Computed values

compound & symmetry & case & method & remark & result \\
\hline
bulk crystalline CuCl2 & C2/m & etch reaction CuCl2(s) + 2 pyridine(g) → CuCl2(py)2(g) (py = pyridine) & rev-vdW-DF2//r2SCAN+rVV10 & only r2SCAN+rVV10 has a lab check's verdict & net reaction energy per atom removed -0.42 eV \\
polar o-HfO2 with 3.12% of the cations replaced by Ca and 1.56% of the O sites left vacant as compensation & - & coherent with the (001) plane of the polar phase at +2% biaxial strain, in its own most stable orientation, one SQS supercell (Hf31CaO63) & DFT-LDA & not checked against measurements & energy relative to the polar orthorhombic Pca2_1 film -14.9 meV per formula unit \\
organosilicate glass (SiCOH) with one methyl group to three Si (modelled as Si30C10O55H30) & - & reaction Si-O + HCl → Si-Cl + H-O of one molecule with one Si-O bond, at one 1.65 Å bond picked for a low transition state, with the attacked Si bonded to 3 O and 1 C, and the leaving O to 2 Si at an angle of 122° to the bond & r2SCAN+rVV10 & this method missed its lab check on reaction energies; the glass is a bond-switching model & reaction Gibbs energy at 25 °C and 1 bar partial pressure of each gas 0.72 eV; reaction Gibbs energy at 400 °C and 1 bar partial pressure of each gas 1.26 eV; reaction Gibbs energy at 900 °C and 1 bar partial pressure of each gas 1.94 eV \\
clean (110) surface of RuAl & - & surface Al atom (bonded to 6 Ru and 2 Al, and to F of the adsorbate; 0.1 Å above the adsorbate-free surface's top heavy atom) beside reacted SF6 (split into F3S (on Ru), 2 × F (on Al and Ru) and F (on Al)), adsorption density 1.00 nm⁻² & r2SCAN ΔSCF on r2SCAN+rVV10 geometries & its lab check passed, but had no case like this; other products may be lower & Al 2p3/2 core-level shift with respect to the substrate line 0.64 eV; initial-state contribution to the substrate-referenced aluminum 2p3/2 binding-energy shift 0.75 eV; final-state contribution to the Al 2p3/2 core-level shift relative to the substrate peak -0.11 eV \\
ZrNiH & Cmcm, orthorhombic & DFT-r2SCAN optimised structure, a0 < c0 < b0 & PBEsol + Boltzmann transport with a constant mean free path & the same calculation in r2SCAN missed its lab check; so anisotropic that a polycrystal's value can lie far from the mean & 295 K Hall concentration (unsigned, from the mean Hall coefficient) 7.84 ×10²² cm⁻³; Hall mobility μH at 295 K per nanometer of mean free path 0.763 cm2/V·s \\
electron-attachment-induced cleavage of vapor-phase GeH3(SH) into neutral GeH2(SH) and the atomic hydrogen anion & - & - & ωB97M-V//ωB97X-D3(BJ) & not checked against measurements & 0 K thermochemical threshold energy 2.65 eV \\
m-HfO2 & - & O monovacancy paired with a Sn-on-Hf substitution (VO–SnHf), 3-fold Hf-coordinated O site, mean distance 2.08 Å, total magnetic moment 0 μB for q = +2 and 1 μB for q = +1, metastable configuration for q = +2 & HISS & one charge is never the lowest (negative U); such values missed their lab check & photoluminescence linewidth at 0 K for recombination of a conduction-band electron with the defect in charge state +2 0.55 eV \\
Ir & Fm-3m & free-standing 1.24 nm diameter [110] nanowire, 23 atoms per repeat & RPBE on rescaled r2SCAN geometries & functionals differ widely on its moments; its moments gain little, and may vanish with more k-points & maximum atomic magnetic moment 0.00 μB \\
Ta & Im-3m, cubic & Ni_i migration & RPBE on r2SCAN geometries & not checked against measurements; activation energies built on it missed their lab check & 3D migration barrier 0.07 eV \\
methylated amorphous SiO2 (a model of SiOCH), with 2.8 Si-CH3 and 1.4 OH per nm² & - & (tert-butyl)(dimethylamino)dimethylsilane adsorbed, 1.45 nm² cell & r2SCAN+rVV10 & one patch of a glass that a learned potential made; the slab may have a lower form & d_min(N_molecule–H_surface) 1.64 Å; Q_Bader(adsorbate) 0.08 e \\
Si2ON2 & Cmc2_1, orthorhombic & C-on-N substitution (CN) & HSE & - & shortest C–Si bond length, q = +1 1.86 Å; off-center displacement of C (charge state +1) 0.07 Å; shortest C–Si bond length, q = 0 1.80 Å; off-center displacement of C (charge state 0) 0.05 Å; shortest C–Si bond length, q = -1 1.74 Å; off-center displacement of C (charge state -1) 0.16 Å \\
HfSiO4 & I41/amd & vacancy of O next to interstitial H, in its lowest form at each charge & DD-r2SCAN & not checked against measurements & trace of the relaxation volume tensor for q = -3, EF at the VBM 4.8 Å3; relaxation volume for q = -3, EF at the CBM -6.8 Å3; sensitivity of the defect formation energy to biaxial tensile strain in the (001) plane, charge state -3, electron chemical potential at the VBM -19 meV/%; lowest slope of formation energy vs. tensile strain among defect orientations, uniaxial stress along [100], charge -3, Fermi level at the valence band maximum -45 meV/%; strain coefficient of the formation energy (tension positive) for uniaxial loading along [100] with free lateral relaxation, most positive over orientations, charge -3, Fermi level at EV 27 meV/% \\
Re2Al & I4/mmm, tetragonal & Re monovacancy (VRe) & r²SCAN & - & relaxation volume V_rel calculated with a supercell of 96 lattice sites -3.0 Å3 \\
electron-attachment-induced cleavage of vapor-phase GaF2(NH2) into neutral GaF(NH2) and the atomic fluorine anion & - & - & r2SCAN-D4//ωB97X-D3(BJ) & not checked against measurements & 0 K thermochemical threshold energy 2.03 eV \\
[CuBr(H2O)4]⁺ in aqueous solution & - & square pyramidal, doublet & B3LYP-D4/C-PCM with no outer waters & - & distance from the most positive H to its bonded O atom 0.974 Å; zero-point energy 260.3 kJ/mol; coordination number of Cu 5 \\
gaseous MnF & - & name: manganese monofluoride & ωB97M-V without VV10//ωB97X-D3(BJ) & - & net dipole moment 2.53 D \\